{"formula": "TaNb2S6", "case": "sheet, on the lattice of TaNb2Se6", "xc": "PBEsol", "workfunction [eV]": 5.50}
{"formula": "TiPbSe2Te2", "case": "freestanding sheet", "xc": "rVV10", "remark": "doubtful", "workfunction [eV]": 5.35}
{"formula": "PdTa2S3Se3", "case": "freestanding sheet, +1.2% uniaxial strain in its plane, at right angles to a shortest lattice vector", "xc": "PBE", "remark": "doubtful", "workfunction [eV]": 5.33}
{"formula": "HfSeTe", "case": "freestanding sheet", "xc": "PBEsol", "workfunction [eV]": 4.82}